SnCu, (10-10) film, thickness of about 7 Å, with substitution of the outermost Sn by Ta by GGA-PBEsol → mean nearest-neighbour (NN) spacing 2.489 Å, thickness d from the bottommost to the topmost atom 4.612 Å, nearest-neighbor distance between a substituted site and the rest of the film 2.527 Å
BiSbSe$_3$ [R3m], sheet, 2 layers thick by PBE+D3(BJ) → mean nearest-neighbour (NN) spacing 2.860 Å, thickness d from the bottommost to the topmost atom 16.43 Å, mean interlayer spacing ⟨d⟩ 9.479 Å
SrGeMoO$_6$(11$\bar{2}$0) surface [P312], 10.3-Å-thick slab by GGA-PBE → mean nearest-neighbour (NN) spacing 1.877 Å, separation of the film's two opposite outermost atomic planes 9.950 Å, smallest interatomic separation 1.724 Å
HfSnO$_4$(100) surface [C2/m], 5.3-Å-thick slab by r²SCAN → mean nearest-neighbour (NN) spacing 2.040 Å, separation of the film's two opposite outermost atomic planes 3.560 Å, smallest interatomic separation 2.023 Å
CeLaTe$_6$ [Amm2], sheet, 2 layers thick by PBE+D3(BJ) → mean nearest-neighbour (NN) spacing 3.164 Å, thickness d from the bottommost to the topmost atom 21.89 Å, mean interlayer spacing ⟨d⟩ 12.70 Å
MoCoSi, (110) film, about 8 Å thick (on the ordered crystal's own axes), with Ti for the outermost Co by GGA-PBE → mean nearest-neighbour (NN) spacing 2.383 Å, thickness d from the bottommost to the topmost atom 6.835 Å, nearest-neighbor distance between a substituted site and the rest of the film 2.494 Å
PbFCl(11$\bar{2}$0) surface [P6$_3$/mmc], 8.5-Å-thick slab by r²SCAN → mean nearest-neighbour (NN) spacing 2.500 Å, separation of the film's two opposite outermost atomic planes 6.561 Å, smallest interatomic separation 2.276 Å
MnZnTe$_2$(11$\bar{2}$0) surface [R3m], 4.3-Å-thick slab by GGA-PBEsol (remark: not the ground state) → mean nearest-neighbour (NN) spacing 2.584 Å, separation of the film's two opposite outermost atomic planes 2.746 Å, smallest interatomic separation 2.559 Å
PtPd5Si3 [Amm2], (010) surface, 22.4 Å film by GGA-PBE → mean nearest-neighbour (NN) spacing 2.448 Å, separation of the film's two opposite outermost atomic planes 20.91 Å, smallest interatomic separation 2.358 Å
Sn$_2$SSe [Amm2], sheet, 1-layer by rev-vdW-DF2 → mean nearest-neighbour (NN) spacing 2.644 Å, thickness d from the bottommost to the topmost atom 2.814 Å, a-axis length 4.208 Å
TiMo(010) surface [Cmmm], 9.3-Å-thick slab by r²SCAN → mean nearest-neighbour (NN) spacing 2.667 Å, separation of the film's two opposite outermost atomic planes 6.971 Å, smallest interatomic separation 2.665 Å
MoW$_2$Te$_6$, sheet by GGA-PBEsol → mean nearest-neighbour (NN) spacing 2.703 Å, thickness d from the bottommost to the topmost atom 3.615 Å, a-axis length 6.039 Å, mean nearest-neighbour (NN) distance of molybdenum for a coordination number of 6 2.701 Å, mean nearest-neighbour (NN) distance of tungsten for a coordination number of 6 2.708 Å
L12 TiCo3 [Pm-3m], (111) surface, 6.1 Å film by GGA-PBEsol → mean nearest-neighbour (NN) spacing 2.476 Å, separation of the film's two opposite outermost atomic planes 4.041 Å, smallest interatomic separation 2.473 Å
Ga3PBi2 [Imm2], (100) surface, 4.2 Å film by GGA-PBEsol → mean nearest-neighbour (NN) spacing 2.444 Å, separation of the film's two opposite outermost atomic planes 3.001 Å, smallest interatomic separation 2.303 Å
antifluorite sodium telluride(110) surface, 10.2-Å-thick slab by GGA-PBEsol → mean nearest-neighbour (NN) spacing 3.070 Å, separation of the film's two opposite outermost atomic planes 7.606 Å, smallest interatomic separation 3.045 Å
MgLu(11$\bar{2}$0) surface [P$\bar{6}$m2], 6.5-Å-thick slab by GGA-PBEsol → mean nearest-neighbour (NN) spacing 3.194 Å, separation of the film's two opposite outermost atomic planes 4.962 Å, smallest interatomic separation 3.167 Å